Within transition-state theory on r2SCAN+rVV10, the reaction O-BCl2* + H2O2 → O-BCl(OOH)* + HCl (co-reactant's ligand exchange; following O-H* + BCl3 → O-BCl2* + HCl; the grafted B is bonded to one O of the surface) on α-cristobalite SiO2(101) at a hydroxyl coverage of 4.9 nm⁻² (one OH per silanol Si) (1.63 nm² cell) (remark: this method missed its lab check on barriers; the products lie above the transition state) is found to have a base-10 logarithm of the forward reaction rate (s⁻¹ per vacant site) for the gaseous reactant at 1 Torr and 400 °C of 4.2, a log10 of the first-order rate constant in s⁻¹ for barrier crossing from the adsorbed state at 100 °C of 9.5, a log10 of the first-order rate constant in s⁻¹ for barrier crossing from the adsorbed state at 200 °C of 10.1, a log10 of the first-order rate constant in s⁻¹ for barrier crossing from the adsorbed state at 300 °C of 10.5 and a log10 of the first-order rate constant in s⁻¹ for barrier crossing from the adsorbed state at 400 °C of 10.7.
The reaction SiH3CH3(g) → SiH3* + CH3* (dissociative adsorption) at the two atoms of one dimer (bare Ge and bare Ge) on otherwise Cl-covered Ge(001)-2×1 (2.56 nm² cell) was studied in transition-state theory on HSE06-D3(BJ)//r2SCAN+rVV10 with a ωB97M-V cluster correction (remark: r2SCAN+rVV10 missed its lab check on barriers; a higher saddle may lie on the way), where its log₁₀ of the rate of crossing the barrier from the gas, per free site, in s⁻¹, at p = 1 Torr and T = 300 °C equals -6.2, its log₁₀ of the rate of crossing the barrier from the gas, per free site, in s⁻¹, at p = 1 Torr and T = 400 °C equals -5.1, its log₁₀ of the rate of crossing the barrier from the gas, per free site, in s⁻¹, at p = 1 Torr and T = 500 °C equals -4.3, its log₁₀ of the first-order rate constant for reaction from the adsorbed state, in s⁻¹, at 300 °C equals -3.5, its log₁₀ of the first-order rate constant for reaction from the adsorbed state, in s⁻¹, at 400 °C equals -1.2 and its log₁₀ of the first-order rate constant for reaction from the adsorbed state, in s⁻¹, at 500 °C equals 0.5.